According to r2SCAN, a Zn atom (with a share of the trapped electrons; neighbours O at 2.00, 2.03 and 2.10 Å; nearest metal Zn at 2.52 Å; 2.41 Å from the defect) at interstitial H (charge -1; as a hydroxyl; nearest metals Zn at 2.2 Å, Zn at 2.4 Å, Zn at 2.4 Å, Zn at 2.4 Å and Zn at 2.4 Å) in non-crystalline In-Zn oxide of metal composition In:Zn = 1:3 (remark: not checked against measurements; a learned potential made the glass; it may ionize in a larger cell; metals trap two of the electrons, and in HSE06 such forms are almost never as stable as charge +1; without the cell's charged background, about 0.2 eV higher per unit of positive charge; with the core hole its sign may differ) has an initial-state Zn 1s binding-energy shift (relative to its element's mean in the defect-free film) of 0.81 eV and an initial-state Zn 1s binding-energy shift (relative to the same atom without the defect) of 0.51 eV.
At the r2SCAN level, a Zn atom (bonded to 4 O; 3.58 Å from the defect) at an O vacancy (charge 0; the missing O was bonded to 1 In and 2 Zn; nearest metals Zn at 1.7 Å, Zn at 1.7 Å, In at 2.5 Å, Ga at 3.6 Å and Zn at 3.6 Å) in amorphous InGaZnO₄ quenched at 270 K/ps (remark: not checked against measurements; a learned potential made the glass; with the core hole its sign may differ) shows an initial-state Zn 1s binding-energy shift (relative to its element's mean in the defect-free film) of 0.02 eV and an initial-state Zn 1s binding-energy shift (relative to the same atom without the defect) of -0.08 eV.
At the r2SCAN level, a Zn atom (bonded to 4 O; 2.59 Å from the defect) at interstitial H (charge -1; as a hydroxyl; nearest metals Zn at 2.6 Å, In at 2.7 Å, In at 2.7 Å, In at 2.8 Å and Zn at 3.0 Å) in amorphous indium gallium zinc oxide with an atomic ratio of In:Ga:Zn = 2:1:2 (remark: not checked against measurements; a learned potential made the glass; metals trap two of the electrons, and in HSE06 such forms are almost never as stable as charge +1; includes a lasting rearrangement of the glass; without the cell's charged background, about 0.2 eV higher per unit of positive charge; with the core hole its sign may differ) shows an initial-state Zn 1s binding-energy shift (relative to its element's mean in the defect-free film) of -0.54 eV and an initial-state Zn 1s binding-energy shift (relative to the same atom without the defect) of 0.02 eV.
At the r2SCAN level, a Zn atom (bonded to 3 O; 3.81 Å from the defect) at an O vacancy (charge 0; the missing O was bonded to 1 In, 1 Ga and 1 Zn; nearest metals Ga at 1.4 Å, In at 1.8 Å, Zn at 2.5 Å, In at 3.5 Å and In at 3.5 Å) in amorphous indium gallium zinc oxide with an atomic ratio of In:Ga:Zn = 1:1:4 (remark: not checked against measurements; a learned potential made the glass; with the core hole its sign may differ) shows an initial-state Zn 1s binding-energy shift (relative to its element's mean in the defect-free film) of 0.72 eV and an initial-state Zn 1s binding-energy shift (relative to the same atom without the defect) of 0.00 eV.
At the r2SCAN level, a Zn atom (bonded to 5 O; 2.63 Å from the defect) at interstitial H (charge -1; as H on metal; nearest metals Ga at 1.6 Å, Ga at 2.0 Å, Zn at 2.6 Å, Zn at 3.1 Å and In at 3.3 Å) in amorphous indium gallium zinc oxide with an atomic ratio of In:Ga:Zn = 2:1:3 (remark: not checked against measurements; a learned potential made the glass; usually not the lowest form at this charge; without the cell's charged background, about 0.2 eV higher per unit of positive charge; with the core hole its sign may differ) shows an initial-state Zn 1s binding-energy shift (relative to its element's mean in the defect-free film) of 0.12 eV and an initial-state Zn 1s binding-energy shift (relative to the same atom without the defect) of 0.12 eV.
At the r2SCAN level, a Zn atom (bonded to 5 O; 3.43 Å from the defect) at an O vacancy (charge +2; the missing O was bonded to 2 In, 1 Ga and 1 Zn; nearest metals Ga at 2.0 Å, In at 2.1 Å, In at 2.5 Å, Zn at 2.6 Å and Zn at 3.2 Å) in amorphous indium gallium zinc oxide with an atomic ratio of In:Ga:Zn = 4:2:3 (remark: not checked against measurements; a learned potential made the glass; without the cell's charged background, about 0.2 eV higher per unit of positive charge; with the core hole its sign may differ) shows an initial-state Zn 1s binding-energy shift (relative to its element's mean in the defect-free film) of -0.03 eV and an initial-state Zn 1s binding-energy shift (relative to the same atom without the defect) of 0.10 eV.
At the r2SCAN level, a Zn atom (bonded to 4 O; 3.54 Å from the defect) at an O vacancy holding one H (charge +1; as H on metal; the missing O was bonded to 1 Ga and 3 Zn; nearest metals Zn at 1.5 Å, Zn at 2.1 Å, Zn at 2.1 Å, Ga at 2.4 Å and Zn at 3.4 Å) in non-crystalline Ga-Zn oxide of metal composition Ga:Zn = 1:5 (remark: not checked against measurements; a learned potential made the glass; without the cell's charged background, about 0.2 eV higher per unit of positive charge; with the core hole its sign may differ) shows an initial-state Zn 1s binding-energy shift (relative to its element's mean in the defect-free film) of -0.15 eV and an initial-state Zn 1s binding-energy shift (relative to the same atom without the defect) of -0.15 eV.
At the r2SCAN level, a Zn atom (neighbours O at 1.88, 1.92 and 1.95 Å; H at 1.67 Å; nearest metal Zn at 2.96 Å; 1.67 Å from the defect) at interstitial H (charge -1; as H on metal; nearest metals Zn at 1.7 Å, In at 1.8 Å, In at 3.1 Å, Zn at 3.1 Å and In at 3.3 Å) in non-crystalline In-Zn oxide of metal composition In:Zn = 1:1 (remark: not checked against measurements; a learned potential made the glass; usually not the lowest form at this charge; includes a lasting rearrangement of the glass; without the cell's charged background, about 0.2 eV higher per unit of positive charge; with the core hole its sign may differ) shows an initial-state Zn 1s binding-energy shift (relative to its element's mean in the defect-free film) of 0.12 eV and an initial-state Zn 1s binding-energy shift (relative to the same atom without the defect) of 0.52 eV.
At the r2SCAN level, a Zn atom (bonded to 4 O; 2.69 Å from the defect) at interstitial H (charge -1; as a hydroxyl; nearest metals Zn at 2.2 Å, In at 2.5 Å, In at 2.6 Å, Ga at 2.7 Å and Zn at 2.7 Å) in amorphous indium gallium zinc oxide with an atomic ratio of In:Ga:Zn = 2:2:1 (remark: not checked against measurements; a learned potential made the glass; metals trap two of the electrons, and in HSE06 such forms are almost never as stable as charge +1; includes a lasting rearrangement of the glass; without the cell's charged background, about 0.2 eV higher per unit of positive charge; with the core hole its sign may differ) shows an initial-state Zn 1s binding-energy shift (relative to its element's mean in the defect-free film) of 0.10 eV and an initial-state Zn 1s binding-energy shift (relative to the same atom without the defect) of 0.29 eV.
According to r2SCAN, a Zn atom (bonded to 4 O; 3.48 Å from the defect) at interstitial H (charge -1; as a hydroxyl; nearest metals Zn at 2.3 Å, Zn at 2.6 Å, Zn at 2.6 Å, Zn at 2.6 Å and Zn at 2.7 Å) in non-crystalline In-Zn oxide of metal composition In:Zn = 1:2 (remark: not checked against measurements; a learned potential made the glass; it may ionize in a larger cell; metals trap two of the electrons, and in HSE06 such forms are almost never as stable as charge +1; without the cell's charged background, about 0.2 eV higher per unit of positive charge; with the core hole its sign may differ) has an initial-state Zn 1s binding-energy shift (relative to its element's mean in the defect-free film) of -0.03 eV and an initial-state Zn 1s binding-energy shift (relative to the same atom without the defect) of 0.01 eV.
At the r2SCAN level, a Zn atom (neighbours O at 1.88, 1.88 and 1.94 Å; nearest metal Zn at 2.78 Å; 2.52 Å from the defect) at an O vacancy (charge +2; the missing O was bonded to 4 Zn; nearest metals Zn at 2.1 Å, Zn at 2.5 Å, Zn at 2.6 Å, Zn at 2.7 Å and Zn at 3.7 Å) in non-crystalline In-Zn oxide of metal composition In:Zn = 1:5 (remark: not checked against measurements; a learned potential made the glass; includes a lasting rearrangement of the glass; without the cell's charged background, about 0.2 eV higher per unit of positive charge; with the core hole its sign may differ) shows an initial-state Zn 1s binding-energy shift (relative to its element's mean in the defect-free film) of 0.96 eV and an initial-state Zn 1s binding-energy shift (relative to the same atom without the defect) of 0.89 eV.
At the r2SCAN level, a Zn atom (bonded to 4 O; 3.28 Å from the defect) at interstitial H (charge +1; as a hydroxyl; nearest metals Ga at 2.4 Å, Zn at 2.5 Å, Zn at 2.6 Å, Ga at 2.8 Å and Zn at 3.1 Å) in non-crystalline Ga-Zn oxide of metal composition Ga:Zn = 1:2 (remark: not checked against measurements; a learned potential made the glass; without the cell's charged background, about 0.2 eV higher per unit of positive charge; with the core hole its sign may differ) shows an initial-state Zn 1s binding-energy shift (relative to its element's mean in the defect-free film) of 0.06 eV and an initial-state Zn 1s binding-energy shift (relative to the same atom without the defect) of 0.01 eV.